At the HSE06 level, AcSb (Fm-3m, no. 225) (remark: without spin-orbit coupling) shows a computed energy gap of 0.1 eV.

At the r2SCAN level, a (100)-oriented surface of chernovite (AsO$_4$Y) shows an ionization potential of 7.8 eV.

According to r2SCAN, Al$_2$BeGeO$_6$ (Pnma, no. 62) has a mean atomic volume of 8 Å3/atom.

At the PBEsol level, BiGeO$_2$Sc$_2$ (P4/nmm, no. 129) shows a formation energy of -2.1 eV atom⁻¹.

According to r2SCAN, the Hf$_2$MoSn$_3$Ta$_6$ (031) surface (Cccm, no. 66) has a work function Φ of 3.9 eV.

According to r2SCAN, CuBe3AlO5 (P63mc) has a computed energy gap of 2.7 eV.

According to r²SCAN+rVV10, BaZnSiO4 (P63) has a mean atomic volume of 15 Å3/atom.

According to r²SCANh, NiAs-type VTe (P63/mmc) has a formation energy of -0.9 eV atom⁻¹.

According to DD-r²SCANH, KNa5(O2)3 (Amm2) has an offset of the lowest direct gap above the band gap computed with DD-r²SCANH of 0.33 eV.

According to r²SCAN+rVV10, CsGaSb4 (Pnma) has a mean atomic volume of 35 Å3/atom.

According to r²SCAN+rVV10, AlSi8As (R3m) has a computed lowest direct bandgap of 1.55 eV.

At the r2SCAN level, ZnGa2GeN4 (Pc) shows a phononic thermal conductivity κ$_{ph}$ parallel to the crystallographic a axis at room temperature from the BTE at the r2SCAN level of 86.97 W m⁻¹ K⁻¹, a κ$_{lat}$,b (300 K, BTE, r2SCAN) of 87.66 W m⁻¹ K⁻¹, a r2SCAN BTE lattice thermal conductivity along c at room temperature of 97.36 W m⁻¹ K⁻¹, a phonon mean free path at which the normalized cumulative κ$_L$ reaches 0.5 (BTE with r2SCAN, T = 300 K) of 566.0 nm, a direction-averaged phonon thermal conductivity of the isotopically pure crystal at room temperature from the Boltzmann transport equation with r2SCAN of 98.77 W m⁻¹ K⁻¹ and a four-phonon (4ph) share of scattering among the phonons responsible for heat transport at room temperature from the Peierls–Boltzmann equation in r2SCAN of 3.6 %.

At the strained cells' levels (r²SCAN, without spin-orbit coupling) level, BaS$_6$Sn$_5$ (Pmn2$_1$, no. 31) (temperature: 600, bands: hse06, carriers: holes, doping: 19) shows a valence-band deformation potential of 1.7 eV.

At the r2SCAN level, N$_2$TaTi (P4/mmm, no. 123) shows a bulk modulus B$_0$ of 328 GPa.

According to r²SCAN+rVV10, AlInSb$_2$ (Pna2$_1$, no. 33) has a formation energy of -0.2 eV atom⁻¹.

At the r²SCAN's bands fitted to HSE06's (with spin-orbit coupling) level, KMo$_2$O$_4$ (P-1, no. 2) (temperature: 900, bands: hse06, carriers: electrons, doping: 19) shows an E$_{CBM}$ − E$_{VBM}$ of the bands used (HSE06+SOC) of 1.34 eV.

According to r2SCAN, Mg8AlO (P-3m1) has a magnetization M of 0.0 μ_B/atom.

At the r2SCAN level, the O$_7$Si$_2$Zn$_3$ (310) surface (C222$_1$, no. 20) shows an ionization potential of 7.5 eV.

According to r2SCAN, CdLaOP (P4/nmm, no. 129) (temperature: 300) has a r2SCAN BTE lattice thermal conductivity along c at room temperature of 2.92 W m⁻¹ K⁻¹.

According to r2SCAN, TiCu3Al (Cmcm) has a mass density of 6.79 g/cm^3, a ΔE vs. competing phases of 19 meV/atom, an E$_{coh}$ of 4.24 eV atom⁻¹ and a DOS at E$_F$ of 0.43 per eV per atom.

According to HSE06, IrLaSc$_2$Te$_6$ (Cmc2$_1$, no. 36) has a magnetization M of 0.0 μ_B/atom.

At the PBEsol level, OsSi$_2$ (C2/m, no. 12) shows a bulk modulus B$_0$ of 219 GPa.

At the r²SCAN+rVV10 level, SSeSn (P-3m1, no. 164) shows a mean atomic volume of 25 Å3/atom.

According to r2SCAN, O$_7$Ti$_2$Y$_2$ (P-1, no. 2) has a shear modulus of 86 GPa and an elastic modulus (E) of 221 GPa.